When W on Ti's site in rutile TiO2 (P42/mnm) (charge +1, spin 1/2, about D2h symmetry, nucleus: W with 6 O at 1.91 to 1.98 Å, part of the defect and with the most spin) is calculated with DD-PBE0 on HSE06 geometries (remark: transition-metal guests' couplings missed their lab check; much of the isotropic part may be the PAW potential's error; the PAW potential made test molecules' isotropic parts too large; the orbital term is left out, and may be large; the isotropic part lacks core polarization), the isotropic hyperfine parameter a for ¹⁸³W is -90.2 MHz.

When an isolated neutral C–N atom pair (classical trajectories on the repulsive branch of the lowest potential curve found, at the stated c.m. energy) is calculated with scalar-relativistic r2SCAN (remark: not checked against measurements), the transport cross-section σ<sub>tr</sub> at E = 100 eV is 1.13 Å², the transport cross-section σ<sub>tr</sub> at E = 300 eV is 0.580 Å², the transport cross-section σ<sub>tr</sub> at E = 1000 eV is 0.204 Å² and the transport cross-section σ<sub>tr</sub> at E = 3000 eV is 0.0664 Å².